{"compound": "silicon dicarbide (SiC2)", "space_group": "P-3m1", "system": "under biaxial strain of +0.5% in the (0001) plane", "method": "PET-OMAD-S (machine-learned potential)", "energy relative to the unstrained cell [meV/atom]": 0.739, "mean in-plane stress, positive in tension [GPa]": 2.671}
{"compound": "InScO3", "space_group": "R32", "system": "under biaxial strain of +2% in the (0001) plane", "method": "SevenNet-0 (machine-learned potential)", "energy relative to the unstrained cell [meV/atom]": 8.853, "mean in-plane stress, positive in tension [GPa]": 5.583}
{"compound": "NiPd3Ge2Si2", "space_group": "Pm", "system": "ε_[100] = -1.5%, uniaxial", "method": "MACE-MPA-0 (machine-learned potential)", "energy relative to the unstrained cell [meV/atom]": 1.424, "uniaxial stress, positive in tension [GPa]": -2.041}
{"compound": "PdPt2NiSi4", "space_group": "Pm", "system": "+3% shear strain between [001] and [100]", "method": "PET-OMAD-S (machine-learned potential)", "energy relative to the unstrained cell [meV/atom]": 4.068, "shear stress [GPa]": 3.082}
{"compound": "ReW2NbS8", "space_group": "Pmm2", "system": "(010) in-plane biaxial strain of -2.4%, no out-of-plane cell relaxation", "method": "rev-vdW-DF2", "remark": "doubtful", "energy relative to the unstrained cell [meV/atom]": 15.36}
{"compound": "YScInN3", "space_group": "P3m1", "system": "-3% biaxial strain in the (0001) plane", "method": "GGA-PBE", "energy relative to the unstrained cell [meV/atom]": 30.43, "mean in-plane stress, positive in tension [GPa]": -13.02}
{"compound": "Cu2MgSe2", "space_group": "P-4m2", "system": "+1% [100] uniaxial strain, lateral dimensions fixed", "method": "GGA-PBE", "energy relative to the unstrained cell [meV/atom]": 0.474, "uniaxial stress, positive in tension [GPa]": 0.888}
{"compound": "cubic barium titanium oxide", "space_group": "Pm-3m", "system": "+1.2% shear deformation between [001] and [110]", "method": "PET-OMat-S (machine-learned potential)", "energy relative to the unstrained cell [meV/atom]": 0.718, "shear stress [GPa]": 1.438}